DFT results

At the PET-MAD-S 1.6 (machine-learned potential) level, silver aluminium sulfide (space group P3m1) shows a formation energy from the elements of -0.86 eV/atom.